Simulation summary

Compound & Space group & Case & Method & Remark & Conduction-band effective mass [mₑ] \\
\hline
Ag$_2$HfWO$_6$ & R3, No. 146 & - & MGGAC & - & 1.04 \\
Ga$_4$C$_2$SSe & I$\bar{4}$, No. 82 & - & optB88-vdW & - & 0.21 \\
C$_4$H$_6$N$_4$O$_3$S$_2$ & P$\bar{1}$, No. 2 & (100) biaxial strain, ε = -0.5% & r2SCAN+D3(BJ) & doubtful & 3.09 \\
In$_2$CrO$_6$ & I$\bar{4}$2m, No. 121 & - & PBEsol & - & 0.42 \\
Cd$_3$HgSe$_2$Te$_2$ & Amm2, No. 38 & - & r2SCAN & - & 0.05 \\
Sr$_2$TeSe$_2$ & I4/mmm, No. 139 & under 3 GPa & r2SCAN & - & 0.31 \\
SrLu$_2$HfO$_6$ & R$\bar{3}$, No. 148 & - & r2SCAN & - & 0.46 \\
Si2H2Cl4 & P21/c & +0.5% uniaxial strain along [001] & rVV10 & doubtful & 1.78 \\
XeC$_2$O$_4$F$_2$ & C2/m, No. 12 & (100)-plane biaxial strain: -4.5%, cell clamped out of plane & HSE12 & - & 2.04 \\
CH$_7$N$_7$O$_4$ & Pc, No. 7 & (001) biaxial strain, ε = -3% & r2SCAN+D4 & doubtful & 5.84 \\
Sc$_3$O$_4$At & P4/mmm, No. 123 & - & PBEsol & - & 0.72 \\
α-TeO2 & P41212 & +1% biaxial strain in the (001) plane & LAK & - & 0.96 \\
γ-MgH2 & Pbcn & - & vdW-DF-cx & - & 0.51 \\
In$_2$ScB$_2$N$_5$ & Cm, No. 8 & - & PBEsol & - & 0.33 \\
CdCr2GeO6 & R3 & on the lattice of CdCr2SnO6 & r2SCAN & - & 1.45 \\
SnBrI & Pnma, No. 62 & (001) biaxial strain, ε = +0.5% & LDA & - & 0.40 \\
scandium oxychloride & Pmmn, No. 59 & - & PBEsol & doubtful & 1.74 \\
Ga5N3As2 & C2 & - & r2SCAN & - & 0.09 \\
Mg$_3$CdO$_4$ & Cmmm, No. 65 & - & r2SCAN+rVV10 & - & 0.31 \\
Sr3NbN3 & Cmcm & on the lattice of Ca3NbN3 & TASK & - & 0.74 \\
AlGaS2Te & Pmm2 & +1.5% shear strain between [100] and [001] & PBEsol & doubtful & 0.46 \\
CaGa2Se2Te2 & Cccm & - & PBEsol & - & 0.31 \\
Li$_2$HPS$_4$ & P1, No. 1 & - & GAM & - & 1.27 \\
CdAlNO & Pmc2$_1$, No. 26 & - & TASK & - & 0.28 \\